crystal  space group  system  theory  remark  result
orthorhombic Rb$_{2}$MgClBr$_{3}$  No. 71  -  PBEsol  doubtful  hole eff. mass (directional harmonic avg.) 1.936 mₑ
orthorhombic PtAg$_{2}$Cu$_{3}$  No. 47  Li dopant on an Ag site, 1 out of 12  PET-MAD-S 1.6 (machine-learned potential)  -  ΔE$_{sub}$ -0.9 eV
Cs2BaCd2Se4  C2/m  Sb substituting for Se (3-fold site), 1 in 12  AM05  -  total spin magnetic moment of the cell 0.999 μB; highest spin magnetic moment among all atomic sites 0.240 μB
tetragonal IrIn$_{2}$O$_{6}$  No. 136  -  PBEsol  doubtful; without LO-TO splitting  ω$_{max}$(Γ) 744 cm^-1
Ir  -  substitutional Ag atom, 1 out of 27  PBEsol  -  density of electronic states g(E) within roughly 0.4 eV on either side of the Fermi level 0.990 states/eV per atom
rock-salt TiC  -  -  optB86b-vdW  -  density of electronic states g(E) within roughly 0.4 eV on either side of the Fermi level 0.158 states/eV per atom
monoclinic Hf$_{3}$Zr$_{2}$Ti$_{2}$N$_{7}$(100)  No. 12  9.8 Å thick film  HSE06  doubtful: it includes the strain energy of another functional's geometry  surface energy per unit area 2.1 J/m^2
SrCuAs  -  (11-20) film, about 8 Å thick (on the ordered crystal's own axes), with Sb for the outermost As  HSE06  -  E$_{vac}$ − E$_{VBM}$ 3.3 eV
tetragonal Ti$_{5}$Se$_{4}$(101)  No. 87  12.9 Å thick film  HSE06  doubtful: it includes the strain energy of another functional's geometry  surface energy per unit area 1.4 J/m^2
SbSeS  Cm  -  r2SCAN+D3(BJ)  -  m$_{e}$* 0.30 mₑ
rhombohedral LiNi$_{2}$IO$_{6}$  No. 146  -  HSE06  -  calculated widest DOS gap near the Fermi level E$_{F}$ 2.259 eV; calculated energy gap between occupied and unoccupied states 2.259 eV; highest spin magnetic moment among all atomic sites 1.706 μB
orthorhombic Pt$_{6}$Cu$_{5}$As  No. 71  neutral Pt vacancy (next to 1 As, 7 Cu and 4 Pt), 36 atoms per supercell  LDA  -  density of electronic states g(E) within roughly 0.4 eV on either side of the Fermi level 0.481 states/eV per atom
hexagonal Ni$_{5}$Al  No. 189  -  r2SCAN+rVV10  -  density of electronic states g(E) within roughly 0.4 eV on either side of the Fermi level 1.065 states/eV per atom; spin polarization ratio near the Fermi energy -54.94 %; highest spin magnetic moment among all atomic sites 0.540 μB
orthorhombic Co$_{4}$InAl$_{3}$  No. 47  -  PBEsol  -  mean atomic volume 12 Å³ per atom
RuAl8  I4/mmm  (100) surface, 12.6 Å film  PET-OMat-S (machine-learned potential)  -  surface energy per unit area 1.0 J/m^2
trigonal Ba$_{3}$ScTi$_{2}$O$_{9}$  No. 164  neutral Ti vacancy, 30-atom simulation cell, with respect to the elemental phases  PBEsol  -  E$_{f}$ 15.4 eV
tetragonal Sc$_{4}$GeS$_{3}$  No. 139  -  SevenNet-0 (machine-learned potential)  -  second-order elastic constant C$_{44}$ 20.13 GPa; Poisson's ratio (Hill) 0.336; isotropic aggregate V$_{P}$ 5.711 km/s; transverse wave speed c$_{T}$ in a polycrystalline solid 2.838 km/s; elastic-constant Debye temperature T$_{D}$ 357.9 K
tetragonal Fe$_{2}$B  No. 140  Mo dopant on a Fe site, 1 out of 16  r2SCAN  -  density of electronic states g(E) within roughly 0.4 eV on either side of the Fermi level 0.516 states/eV per atom; spin polarization ratio near the Fermi energy -27.64 %; total spin magnetic moment of the cell 31.6 μB; highest spin magnetic moment among all atomic sites 2.436 μB
orthorhombic TiCoGe  No. 62  Al dopant on a Ge site, 1 out of 8  r2SCAN  -  density of electronic states g(E) within roughly 0.4 eV on either side of the Fermi level 0.690 states/eV per atom
monoclinic Fe$_{5}$O$_{8}$(100)  No. 12  9.5 Å thick film  HSE12s  -  highest spin magnetic moment among all atomic sites 4.259 μB
orthorhombic In$_{3}$Al$_{3}$P$_{5}$As  No. 25  neutral antisite As on the P sublattice (site 4 of 5), 24-atom simulation cell, with respect to the elemental phases  r2SCAN  -  E$_{f}$ 0.1 eV
monoclinic Nb$_{6}$Co$_{2}$BiSb  No. 6  -  PBEsol  -  density of electronic states g(E) within roughly 0.4 eV on either side of the Fermi level 0.809 states/eV per atom; modulus of rigidity (Hill average) 59.54 GPa; Hill Young's modulus E$_{H}$ 158.4 GPa; highest Gamma-point phonon wavenumber of the calculated cell 330.7 cm^-1; energy of mixing ΔE$_{mix}$ (reference states: Nb$_{3}$CoBi and Nb$_{3}$CoSb, both in space group P21/m) 2.496 meV per atom; Poisson's ratio (Hill) 0.330
tetragonal TiCuGeSi  No. 129  -  PET-OMat-S (machine-learned potential)  -  mean atomic volume 14 Å³ per atom
tetragonal BaNi$_{2}$SnSb(100)  No. 129  9.0 Å thick film  BEEF-vdW  doubtful  density of electronic states g(E) within roughly 0.2 eV on either side of the Fermi level 0.855 states/eV per atom